Within r2SCAN, the barium strontium sulfide BaSrS$_{4}$ [C2, no. 5] is found to have an average volume per atom of 27.7 Å^3/atom.
ZrOSe [R-3m, no. 166] was studied in r2SCAN+rVV10, where its G equals 32 GPa and its Young modulus equals 80 GPa.
TiCo$_{2}$Pd intermetallic [P4/mmm, no. 123] (kelvin: 600) was studied in PBEsol+DMFT at 600 K, where its magnetic-ion PDOS normalized to the total DOS at the poorer DMFT gap edge (0 when the gap is absent or determined by a wide band) equals 0.0 %.
Within r2SCAN+rVV10, the lead mercury chromium oxide Pb$_{2}$Hg$_{3}$CrO$_{8}$ [P2$_{1}$/c, no. 14] is found to have a bulk modulus B of 51 GPa.
Within r2SCAN, the barium ruthenium oxide BaRu$_{2}$O$_{6}$ [P-31m, no. 162] is found to have a ρ$_{calc}$ of 5.38 g/cm³, an energy above the convex hull of competing phases of -38 meV atom⁻¹ and an atomisation energy per atom of 5.19 eV atom⁻¹.
Within r2SCAN, the sodium chromium selenide NaCr$_{5}$Se$_{8}$ [C2/m, no. 12] is found to have an average volume per atom of 21.5 Å^3/atom.
demicheleite-(Br) (bismuth sulfide bromide) was studied in r2SCAN+D3, where its net spin moment equals 0.00 μB per atom.
the sodium chromium oxide NaCr$_{2}$O$_{4}$ [Cmcm, no. 63] was studied in r2SCAN, where its ρ$_{calc}$ equals 4.70 g/cm³, its energy above the convex hull of competing phases equals 86 meV atom⁻¹ and its atomisation energy per atom equals 4.97 eV atom⁻¹.
vanadium dioxide [R-3, no. 148] was studied in r2SCAN, where its ρ$_{calc}$ equals 3.58 g/cm³, its energy above the convex hull of competing phases equals 129 meV atom⁻¹ and its atomisation energy per atom equals 5.96 eV atom⁻¹. Measurements on VO2 (P21/c) find a density of 4.65 g/cm³. Measurements on VO2 (monoclinic, P21/c) find a cohesive energy of 5.9241 eV per atom (0 K).
Within r2SCAN+rVV10, the sodium gold arsenide Na$_{2}$AuAs [Cmcm, no. 63] is found to have a ρ$_{calc}$ of 6.01 g/cm³, an energy above the convex hull of competing phases of -76 meV atom⁻¹ and an atomisation energy per atom of 2.84 eV atom⁻¹.
Within PBE, TaVMn intermetallic [Imma, no. 74] is found to have an E$_{f}$ of -0.23 eV atom⁻¹.
Within PBE, silicon carbide [Pmn2$_{1}$, no. 31] is found to have a net spin moment of 0.00 μB per atom.
the manganese lead arsenide Mn$_{2}$PbAs$_{2}$ [I4/mmm, no. 139] was studied in r2SCAN, where its average volume per atom equals 21.6 Å^3/atom.
Within r2SCAN, PtAsP [P2$_{1}$3, no. 198] is found to have a ρ$_{calc}$ of 9.90 g/cm³, an energy above the convex hull of competing phases of 17 meV atom⁻¹ and an atomisation energy per atom of 4.65 eV atom⁻¹.
Within r2SCAN, K$_{2}$BaTl$_{6}$ intermetallic [P6$_{3}$/m, no. 176] is found to have an average volume per atom of 33.8 Å^3/atom.
Within r2SCAN, Na$_{2}$IrTeO$_{6}$ [R3, no. 146] is found to have an E$_{f}$ of -1.35 eV atom⁻¹.
Within r2SCAN+U, the thallium molybdenum fluoride TlMoF$_{4}$ [I4$_{1}$md, no. 109] is found to have a maximum magnetic moment on an individual atom of 1.61 μ_B, a magnetization of 0.00 T and an energy of the lowest non-ferromagnetic order relative to the ferromagnetic state of -21 meV per magnetic atom.
the neptunium rhenium boride NpReB$_{4}$ [Pbam, no. 55] was studied in r2SCAN (remark: the magnetic order is undecided), where its maximum magnetic moment on an individual atom equals 2.98 μ_B, its magnetization equals 0.56 T and its absolute spin polarisation at the Fermi level equals 54 %.
SbCl5·H2O [P1] was studied in r2SCAN+D4, where its dominant Raman peak position (shifts > 50 cm⁻¹) equals 478 cm⁻¹, its absolute Raman efficiency of the dominant line at wavenumbers greater than 50 cm⁻¹ equals 1121.5 10⁻⁹ per cm and steradian, its total Raman dS/dΩ (non-LO modes with ω > 50 cm⁻¹) equals 2704.7 10⁻⁹ per cm and steradian, its integrated intensity of the dominant Raman line normalised to the sum over all lines above 50 cm⁻¹ (LO lines excluded) equals 41 % and its highest Γ-point phonon frequency without LO–TO splitting equals 3771 cm⁻¹.
ZrFe$_{2}$Ir$_{5}$ intermetallic [I4/mmm, no. 139] was studied in r2SCAN, where its maximum magnetic moment on an individual atom equals 3.16 μ_B, its magnetization equals 0.00 T, its absolute spin polarisation at the Fermi level equals 0.0 % and its energy of the lowest non-ferromagnetic order relative to the ferromagnetic state equals -99 meV per magnetic atom.
Within r2SCAN, K4BeP2 [R-3m] is found to have an E$_{f}$ of -0.52 eV atom⁻¹.
the barium nickel arsenide Ba$_{2}$Ni$_{5}$As$_{7}$ [P-4m2, no. 115] was studied in r2SCAN, where its net spin moment equals 0.00 μB per atom.
BaHf(BO3)2 [R-3c] (gap: HSE06) was studied in the Bethe-Salpeter equation (on r2SCAN's bands, from HSE06's gap), where its excitation energy of the lowest bright exciton (using the HSE06 band gap) equals 5.92 eV.
Within LDA, the yttrium cobalt silicide YCo$_{2}$Si$_{2}$ [I4/mmm, no. 139] (compare: elements) is found to have a volume V calculated within the local density approximation (LDA) of 13.86 Å^3/atom and an E$_{f}$ (LDA) of -0.944 eV atom⁻¹.